Fe2CoNi3 (space group No. 65), (010) surface plane, 5.2 Å film by WC (remark: doubtful: it includes the strain energy of another functional's geometry) => surface energy γ 3.00 J m⁻²